DFT results

TiV3 (space group Fm-3m); DFT-r2SCAN; density 5.59 g cm⁻³; atomization energy per atom 4.67 eV atom⁻¹; density of states at the Fermi level 1.18 per eV per atom
cubic MnZrF6 (space group Fm-3m); DFT-r2SCAN; density 3.09 g cm⁻³; decomposition energy ΔEd (compound minus competing phases) 18 meV per atom; atomization energy per atom 5.36 eV atom⁻¹ [measured: density 3.177 g/cm³ (cubic, ordered ReO3 type, X-ray density)]
Zr4IrGa (space group P4/mcc); DFT-PBEsol; density 8.77 g cm⁻³; decomposition energy ΔEd (compound minus competing phases) 23 meV per atom; density of states at the Fermi level 1.37 per eV per atom
Mn2FeTaO6 (space group R3); r²SCAN+U; density 6.49 g cm⁻³; decomposition energy ΔEd (compound minus competing phases) 7 meV per atom
Fe6GeB2 (space group C2/m); DFT-r2SCAN; density 7.71 g cm⁻³; decomposition energy ΔEd (compound minus competing phases) 46 meV per atom; atomization energy per atom 5.05 eV atom⁻¹; density of states at the Fermi level 0.47 per eV per atom
Mn3Al5 (space group I4/mmm); DFT-r2SCAN; density 4.42 g cm⁻³; decomposition energy ΔEd (compound minus competing phases) -10 meV per atom; atomization energy per atom 3.74 eV atom⁻¹; density of states at the Fermi level 0.29 per eV per atom
Ba3PdIn2 (space group Pnma); DFT-r2SCAN; density 5.35 g cm⁻³; decomposition energy ΔEd (compound minus competing phases) 61 meV per atom; atomization energy per atom 3.02 eV atom⁻¹; density of states at the Fermi level 0.81 per eV per atom
calcite-type ScBO3; DFT-r2SCAN; density 3.44 g cm⁻³; decomposition energy ΔEd (compound minus competing phases) -24 meV per atom; atomization energy per atom 7.00 eV atom⁻¹ [measured: density 3.45 g/cm³ (calcite type)]
Er2S3 (space group Pnma); DFT-HSE06; density 6.87 g cm⁻³; decomposition energy ΔEd (compound minus competing phases) 31 meV per atom [measured: Er2S3 (monoclinic, P21/m): density 6.07 g/cm³ (298 K)]
Pr2Pd3P4 (space group P-4m2); DFT-r2SCAN; density 7.20 g cm⁻³; decomposition energy ΔEd (compound minus competing phases) 24 meV per atom; density of states at the Fermi level 0.31 per eV per atom
MnP2O7 (space group P6_3/m); r²SCAN+U; density 3.10 g cm⁻³; decomposition energy ΔEd (compound minus competing phases) 9 meV per atom
Ca5Te4S (space group Immm); DFT-r2SCAN; density 4.04 g cm⁻³; decomposition energy ΔEd (compound minus competing phases) 41 meV per atom; atomization energy per atom 4.24 eV atom⁻¹
Ba2OTe (space group P4/nmm); r²SCAN+rVV10; density 5.48 g cm⁻³; decomposition energy ΔEd (compound minus competing phases) -47 meV per atom; atomization energy per atom 4.97 eV atom⁻¹
NaSnSbTe3 (space group P3m1); r²SCAN+rVV10; density 5.68 g cm⁻³; decomposition energy ΔEd (compound minus competing phases) 0 meV per atom; atomization energy per atom 2.93 eV atom⁻¹
Sr2GdCu3O7 (space group Pmmm); DFT-r2SCAN; density 6.48 g cm⁻³; decomposition energy ΔEd (compound minus competing phases) 21 meV per atom; atomization energy per atom 5.07 eV atom⁻¹; density of states at the Fermi level 0.18 per eV per atom
Cr2TiSe4 (space group C2/m); DFT-r2SCAN; density 5.46 g cm⁻³; decomposition energy ΔEd (compound minus competing phases) -3 meV per atom; atomization energy per atom 4.12 eV atom⁻¹; density of states at the Fermi level 0.11 per eV per atom
Na3BS3 (space group C2/c); DFT-r2SCAN; density 2.04 g cm⁻³; decomposition energy ΔEd (compound minus competing phases) -64 meV per atom; atomization energy per atom 3.74 eV atom⁻¹
HfVI6 (space group R3); r²SCAN+U; density 5.20 g cm⁻³; decomposition energy ΔEd (compound minus competing phases) -7 meV per atom
Zr3Fe4Sn4 (space group Pnma); DFT-r2SCAN; density 8.11 g cm⁻³; decomposition energy ΔEd (compound minus competing phases) 61 meV per atom; atomization energy per atom 4.71 eV atom⁻¹; density of states at the Fermi level 0.46 per eV per atom
KNa7Al8Si8O32 (space group P1); DFT-r2SCAN; density 2.65 g cm⁻³; decomposition energy ΔEd (compound minus competing phases) 1 meV per atom; atomization energy per atom 5.94 eV atom⁻¹
TiTa2Fe8Al (space group P3m1); DFT-r2SCAN; density 9.29 g cm⁻³; decomposition energy ΔEd (compound minus competing phases) 45 meV per atom; atomization energy per atom 5.26 eV atom⁻¹; density of states at the Fermi level 0.54 per eV per atom
HfMn (space group Pm-3m); DFT-r2SCAN; density 10.86 g cm⁻³; decomposition energy ΔEd (compound minus competing phases) 142 meV per atom; atomization energy per atom 4.80 eV atom⁻¹; density of states at the Fermi level 1.65 per eV per atom
LiSbSe2 (space group I41/amd); DFT-r2SCAN; density 5.16 g cm⁻³; decomposition energy ΔEd (compound minus competing phases) 11 meV per atom; atomization energy per atom 3.00 eV atom⁻¹; density of states at the Fermi level 0.03 per eV per atom
HfVO4 (space group C2/m); r²SCAN+U; density 6.25 g cm⁻³; decomposition energy ΔEd (compound minus competing phases) 48 meV per atom